DFT results

| crystal | symmetry | case | functional | remark | result |
|---|---|---|---|---|---|
| Al1 Na1 Se2 | Pna2₁ | - | r2SCAN | - | crystallographic density Dx 3.25 g/cm^3; E_compound − E_competing phases 9 meV per atom; cohesive energy per atom 3.65 eV per atom |
| Mo1 O6 W1 | P2₁ | - | HSE06 | - | calculated lowest direct bandgap 2.69 eV |
| Cu1 Na1 O2 | Cmcm | (100) face | r2SCAN+U+rVV10 | - | surface energy 0.47 J/m^2 |
| Pd5AgAu3In | P4/nmm | - | r2SCAN | - | magnetic moment 0.00 μ_B/atom |
| O3-LiCoO₂ | - | - | r2SCAN+U | - | magnetic moment 0.00 μ_B/atom |
| Bi2 Cr5 O18 | C2 | - | the single-layer tool (HSE06, on r2SCAN+rVV10's structure) | - | HSE06 band gap of the free-standing monolayer 2.76 eV |
| Cr8 Ga1 Te16 | P4̄m2 | - | r2SCAN+rVV10 | - | V/N 26.8 Å³ per atom |
| Zn4Ga3Al5O16 | R32 | - | DD-RSH-CAM with spin-orbit coupling | - | calculated DD-RSH-CAM direct–fundamental gap difference Eg,dir − Eg 0.06 eV |
| O9 Rb6 V2 | P2₁ | - | derived from HSE06, and from the study of self-trapping (r2SCAN, with the carrier's self-interaction removed), with any spin-orbit correction | - | calculated band gap (including any spin-orbit correction) minus the self-trapped hole level depth 2.44 eV |
| Ni5 Pt1 Zn2 | I4/mmm | - | r2SCAN | - | crystallographic density Dx 10.90 g/cm^3; E_compound − E_competing phases 64 meV per atom; cohesive energy per atom 4.15 eV per atom; electronic DOS g(EF) 0.62 per eV per atom |
| Co3Ni4ZnGa4 | P4/mmm | - | r2SCAN | - | formation energy -0.25 eV per atom |
| Al2 Ge1 Zr1 | I4/mmm | (112) face | RPBE | - | oxygen adsorption energy calculated with the RPBE functional -1.24 eV |
| Co1 Sc3 | Pnma | - | r2SCAN | the magnetic order is undecided | magnetic moment 0.00 μ_B/atom |
| YbCu7Mn4AlGe3Se16 | P1 | - | HSE06 | - | formation energy -0.67 eV per atom |
| C1 N1 Ti3 | P3₁12 | - | r2SCAN | - | E_compound − E_competing phases 39 meV per atom; electronic DOS g(EF) 0.49 per eV per atom |
| Cu2 Mg1 Na2 Te4 Zn1 | P2₁/m | Hᵢ defect | r2SCAN, against HSE06's band edges | - | donor ionisation energy (EC − ED) 1.02 eV; deepest defect level measured from the nearest band edge 0.24 eV; energy of the defect's acceptor level (E_VBM = 0) 0.24 eV; ΔE_form(H_i, q = +1) at the VBM 1.27 eV |
| Ge3 Sc1 Zr2 | Cmcm | (001) face | r2SCAN | - | surface energy 1.35 J/m^2 |
| B1 Fe3 Ga1 | R3̄m | elements: metals | r2SCAN | another defect is cheaper | lowest energy change on exchanging the positions of two dissimilar atoms 1.95 eV |
| SnSi2O5 | P21/c | - | r2SCAN | - | V/N 15.9 Å³ per atom |
| Ba4 Sb2 Te1 | I4̄2d | (321) face | r2SCAN+rVV10 | - | surface energy 0.63 J/m^2 |
| MgOsB2 | Pnma | (111) surface | r2SCAN | - | work function φ 4.71 eV |
| Li1 Rh2 Si2 | P4/mbm | - | r2SCAN | - | V/N 13.4 Å³ per atom |
| Al5 As3 S3 | I2₁2₁2₁ | (130) face | r2SCAN+rVV10 | may be polar | surface energy 0.91 J/m^2 |
| Ga1 Sc1 Se1 Te2 | Pnma | - | r2SCAN | - | crystallographic density Dx 5.06 g/cm^3; cohesive energy per atom 3.87 eV per atom |